{"compound": "C2SiTa", "space_group": "No. 156", "system": "P3m1 order with 38% unlike pairs", "method": "PBE", "heat of formation [eV atom⁻¹]": 0.0}
{"compound": "Pt5HgP", "space_group": "P4/mmm", "system": "+3.6% biaxial strain in the (001) plane", "method": "PBE", "DOS within ~0.2 eV of E_F [states/eV per atom]": 0.653, "E(ε) − E(0) [meV per atom]": 35.78, "average in-plane stress (σ_xx + σ_yy)/2 (tensile > 0) [GPa]": 8.715}
{"compound": "InAlSb2", "space_group": "Cm", "system": "+1.5% biaxial strain in the (010) plane, other dimensions held", "method": "PBEsol", "mean nearest-neighbour (NN) spacing [angstrom]": 2.733, "d_min(Al–first shell) [angstrom]": 2.675, "longest Al–X distance (X = first-shell neighbor) [angstrom]": 2.730}
{"compound": "CInNZr", "space_group": "No. 123", "method": "PBE", "ρ_calc [g/cc]": 7.252, "mean nearest-neighbour (NN) spacing [angstrom]": 2.317, "unit-cell parameter a [angstrom]": 3.276, "length of lattice vector c [angstrom]": 4.950, "mean bond length between the Zr site and its 6 nearest neighbours [angstrom]": 2.370}